orthorhombic Co2PdB (space group Pnma, No. 62) by MACE-MPA-0 (machine-learned potential) => incompressibility 211 GPa
Fe2CoNi (space group P4mm) by EAM (force field) => incompressibility 141 GPa
trigonal Hg2MgS3 (space group P3m1, No. 156) by LDA => incompressibility 64 GPa
hexagonal Ru2Sc3 (space group P63/m, No. 176) by PBE => incompressibility 103 GPa
B2 AlRu by PBE => incompressibility 202 GPa; vs experimental value: bulk modulus 208 GPa
tetragonal ZnLiPS4 (space group I-4, No. 82), external pressure of 0.5 GPa by PBE => incompressibility 32 GPa
cubic TaSrSbO6 (space group F-43m, No. 216) by SevenNet-0+D3(BJ) (machine-learned potential) => incompressibility 188 GPa
trigonal ordered WSe1.5Te0.5 (space group P-3m1, No. 164) by PBE+D3(BJ) => incompressibility 56 GPa
rhombohedral ordered Sc0.5In0.5N (space group R-3m, No. 166) by r2SCAN => incompressibility 200 GPa
wurtzite CdO by r2SCAN => incompressibility 101 GPa; vs experimental value: CdO (monteponite, Fm-3m): bulk modulus 148 GPa (isothermal)
cubic GaP (space group Pa-3, No. 205) by RPBE => incompressibility 68 GPa; vs experimental value: GaP (F-43m): bulk modulus 91.43 GPa
rock-salt TiC (space group Fm-3m, No. 225) by AM05 => incompressibility 270 GPa; vs experimental value: bulk modulus 241 GPa (single crystal, 298 K)
trigonal NbTa2Cs3O9 (space group P-3m1, No. 164) by SevenNet-l3i5 (machine-learned potential) => incompressibility 174 GPa
cubic GaB3P4 (space group P-43m, No. 215) by MACE-MPA-0 (machine-learned potential) => incompressibility 121 GPa
Sc (space group Fm-3m) by PBE+SOC => incompressibility 53 GPa; vs experimental value: Sc (α, hcp, P63/mmc): bulk modulus 56.7 GPa (300 K)
rhombohedral ordered AlTe0.5Se0.5 (space group R3m, No. 160) by PET-OMAD-S+D3(BJ) (machine-learned potential) => incompressibility 36 GPa
half-Heusler BiNiLu by PBE+U => incompressibility 83 GPa
cubic MnCoLa2O6 (space group Fm-3m, No. 225) by LDA => incompressibility 229 GPa
tetragonal ordered Ta0.5Nb0.5Ga3 (space group P4/mmm, No. 123) by PET-OMat-S (machine-learned potential) => incompressibility 126 GPa
rhombohedral ordered Sn0.5Ge0.25Si0.25 (space group R3m, No. 160) by GFN1-xTB (tight binding) => incompressibility 69 GPa
trigonal MgGeNP (space group P3m1, No. 156) by PBEsol => incompressibility 82 GPa
trigonal HgSiNAs (space group P3m1, No. 156) by PBE => incompressibility 75 GPa
AgCuIn4 (space group I422) by MACE-MPA-0 (machine-learned potential) => incompressibility 54 GPa
orthorhombic GaB3SbAs3 (space group Ima2, No. 46) by MACE-MPA-0 (machine-learned potential) => incompressibility 90 GPa